Simulation summary

We ran r²SCAN on orthorhombic Al4IrCa [Pmma] and found that its cell volume per atom is 18.6 Å3/atom. We ran r2SCAN+rVV10 on monoclinic Ag3Na4Br8 [C2/m] and found that its unscreened plasma frequency is 1.73 eV, its √⟨v_F²⟩ is 2.47 ×10⁵ m/s, its ρ0 × λ is 46.6 ×10⁻¹⁶ Ω m², its min. plasma freq. is 1.47 eV, its largest intraband plasma frequency is 1.99 eV and its ρλ product along the best axis is 36.0 ×10⁻¹⁶ Ω m². We ran r²SCAN on rhombohedral Zn7Mg2La3 [R-3m] and found that its cell volume per atom is 20.7 Å3/atom. When orthorhombic Co5Fe3 [Amm2] is calculated with r²SCAN, the formation energy is -0.11 eV per atom.